Calculated properties

Formula & Space group & System & Functional & Remark & Result \\
\hline
polar orthorhombic hafnium oxide & Pca2$_1$, no. 29 & Hf-site Nb & r2SCAN with HSE06 band edges & - & unpaired electrons (charge +1) 0.00; unpaired electrons (charge 0) 1; unpaired electrons (charge -1) 2; unpaired electrons (charge -3) 0.00 \\
α-gallium oxide & R$\bar{3}$c, no. 167 & H in an interstitial position, Δμ at the growth limit of lowest defect ΔH$_f$ & r2SCAN with HSE06 band edges & - & formation energy with Fermi level in mid gap 0.55 eV \\
Al4 Ga1 P5 & Imm2, no. 44 & Ga-site Si & r2SCAN with HSE06 band edges & - & transition level above valence band (+1/0) 2.23 eV; transition level below conduction band (+1/0) 0.05 eV \\
(0 0 1)-oriented Sc6 Se1 Te2 surface & C2/m, no. 12 & terminated by Sc over Se & DFT-r2SCAN & - & work function 3.24 eV \\
hexagonal lanthanum oxide & - & oxygen–lanthanum divacancy (V$_{O}$–V$_{La}$) & DFT-HSE06 & the host may rearrange around v_La–v_O(+2); a lower state of v_La–v_O(+2) may be missing & net spin moment (charge +2) 1 μB \\
(1 1 $\bar{1}$)-oriented Cr5 Se8 surface & C2/m, no. 12 & terminated by Se over Se, Cr, Cr and 2 Se & DFT-r2SCAN & - & tensile surface stress averaged over directions 0.7 N/m \\
(0 1 0)-oriented arsenopyrite iron arsenic sulfide surface & - & terminated by AsS over Fe, from the bulk band edges & DFT-HSE06 & - & electron affinity 4.35 eV \\
AgIn$_{0.367}$Al$_{0.633}$O$_2$ & R$\bar{3}$m, no. 166 & random solid solution & DFT-r2SCAN & - & mixing energy 43.4 meV/atom; interaction parameter 0.748 eV per shared site; density 6.72 g/cm³; volume above Vegard's law -0.1 % \\